TiWO5 (space group C2/c, No. 15) by SevenNet-0 (machine-learned potential) => mean atomic volume 15.3 Å³ per atom
Zr5SnN8 (space group F-43m, No. 216) by r2SCAN meta-GGA => VRH shear modulus G 97.89 GPa, E_Hill 254.1 GPa, single-crystal elastic constant C11 310.4 GPa, single-crystal elastic constant C12 159.2 GPa, single-crystal elastic constant C44 116.4 GPa
Rb2PdH6 (space group Fm-3m, No. 225), -1% (001) biaxial strain by PBEsol0 => calculated band gap 5.13 eV
TiIrSi (space group Pnma) by GGA-PBEsol => E_form -1.04 eV/atom
HfCuCd (space group P-62m, No. 189) by GGA-PBEsol => calculated band gap 0.00 eV
Hg2Cd2S3Te (space group Cm, No. 8) by Stillinger-Weber (force field) (remark: without LO-TO splitting) => maximum zone-center phonon frequency (no LO-TO splitting) 364 cm-1
Ni5Si (space group Cmmm, No. 65) by PET-OMat-S (machine-learned potential) => mean atomic volume 10.7 Å³ per atom
Ti3Ru4Ni2Al3 (space group P3m1, No. 156) by HSE06 hybrid DFT => calculated band gap 0.00 eV
CuNiSn (space group P-62m, No. 189) by GGA-PBEsol => density of states within about 0.2 eV of the Fermi energy 0.451 states/eV per atom
Cu8Sn3 (space group C2/m, No. 12) by r2SCAN meta-GGA (remark: without LO-TO splitting) => maximum zone-center phonon frequency (no LO-TO splitting) 200 cm-1
simple cubic Sb by r2SCAN meta-GGA => density of states within about 0.2 eV of the Fermi energy 0.477 states/eV per atom, average vF 16.10 10⁵ m/s
In4AlP3As2 (space group Imm2, No. 44) by PET-OMAD-S (machine-learned potential) => lowest optical phonon frequency at Γ (imaginary shown as negative) 46.18 cm-1